Calculated properties

DFT-r2SCAN gives Na3AgS2 (Ibam) a density of 2.89 g/cm³ and a cohesive energy of 3.03 eV/atom.

r2SCAN+U predicts that SrMgMn2O6 (Pmn2_1) has a largest atomic moment of 2.60 μB, a magnetisation of 0.00 T and a lead of parallel spins over the best other order of -3.6 meV per magnetic atom.

r2SCAN+U predicts that tusionite (MnSn(BO3)2) has a calculated least direct gap of 3.13 eV.

Measurements on SiS2 (orthorhombic, Ibam) find a density of 2.04 g/cm³. rev-vdW-DF2 predicts that SiS2 (P4_12_12) has a density of 2.38 g/cm³ and an energy above competing phases of 69 meV/atom.

DFT-PBE gives Co3In2S2 (R-3m) a formation energy of -0.3 eV/atom.

DFT-r2SCAN predicts that Ce2Ni7Al3 (Cmmm) has a formation energy of -0.5 eV/atom.

DFT-r2SCAN predicts that K2NaInBr4 (P4/mmm) has a density of 3.25 g/cm³, an energy above competing phases of 40 meV/atom and a cohesive energy of 2.91 eV/atom.

DFT-r2SCAN gives SrMgMnSb2 (C2) a net magnetic moment of 0.0 μB/atom.

r2SCAN+U predicts that LiV2Br6 (P312) has a density of 4.46 g/cm³ and an energy above competing phases of 83 meV/atom.

DFT-PBEsol gives NaLiBa2F6 (R-3) a volume of 14 Å³/atom.

DFT-PBE gives AgCl5 (R3m) a volume of 36 Å³/atom.

DFT-HSE06 predicts that C2H2NI (C2/m) has a calculated band gap of 3.4 eV.

DFT-HSE06 predicts that Eu2SiN3H (Immm) has a formation energy of -0.7 eV/atom.

Experimentally, CaS (Fm-3m) has a smallest direct gap of 5.34 eV (NaCl type, single crystal, 2 K, direct gap at X point). DFT-HSE06 predicts that rock-salt CaS (Fm-3m) has a calculated least direct gap of 4.32 eV.

DFT-r2SCAN predicts that LiCuFeF6 (P4_2nm) has a density of 4.02 g/cm³, an energy above competing phases of 15 meV/atom and a cohesive energy of 4.18 eV/atom.

r2SCAN+rVV10 predicts that BaMn(CO3)2 (P6_3/m) has a shear modulus of 12 GPa and a Young's modulus of 34 GPa.

derived from r2SCAN and from AFQMC on cohesion (with the RPA's size correction) gives orthorhombic BeSiN2 (Pna21) a cohesive energy by AFQMC per volume of 0.710 eV/Å³.

When Na2S (cubic, Fm-3m) is measured, the formation enthalpy is -372 kJ/mol (298 K). DFT-r2SCAN gives Na2S (P4_2/mnm) a formation energy of -1.2 eV/atom.

r2SCAN+rVV10 predicts that NaAuS (Cmcm) has a net magnetic moment of 0.0 μB/atom.

PBEsol+U predicts that Mn2F5 (C2/m) has a static dielectric constant of 7.

DFT-PBE gives Rb2Mn3S4 (Ibam) a largest atomic moment of 4.15 μB and a magnetisation of 0.73 T.

DFT-HSE06 predicts that Cs2RbHgF5 (Pmc2_1) has a calculated band gap of 3.6 eV.

DFT-r2SCAN gives Cr7Se9Br3 (Cm) a largest atomic moment of 3.11 μB, a magnetisation of 0.58 T and a lead of parallel spins over the best other order of 19 meV per magnetic atom.

As measured, AgBiTe2 (rocksalt (B1), Fm-3m) has a band gap of 0.3 eV. DFT-HSE06 gives AgBiTe2 (P6_3mc) a calculated least direct gap of 1.14 eV.

DFT-PBE predicts that Mo2Ni3Ga2B2 (Cmmm) has a density of 8.46 g/cm³, an energy above competing phases of 97 meV/atom, a cohesive energy of 5.31 eV/atom and a states at Fermi level of 0.63 per eV per atom.

DFT-PBE gives RbAuO2 (Cmcm) a formation energy of -0.8 eV/atom.

r2SCAN+rVV10 predicts that Mn5Rh4Te4 (P-43m) has a volume of 18 Å³/atom.

DFT-PBEsol gives Co3Be2Si (P-3m1) a formation energy of -0.6 eV/atom.

r2SCAN+rVV10 predicts that Al3V(OH)12 (R-3) has a volume of 7 Å³/atom.

DFT-PBE gives Li2MgSi (F-43m) a density of 1.70 g/cm³, an energy above competing phases of 10 meV/atom and a cohesive energy of 2.56 eV/atom.

Experimentally, BeO (P63mc) has a cohesive energy of 1183.1 kJ/mol (298 K, standard enthalpy of atomisation). AFQMC on cohesion (with the RPA's size correction) gives zinc-blende BeO a cohesive energy by AFQMC of 6.15 eV per atom and a share of the cohesive energy that comes from correlation of 24 %.

DFT-r2SCAN predicts that NbOs2Ir (P4/mmm) has a volume of 15 Å³/atom.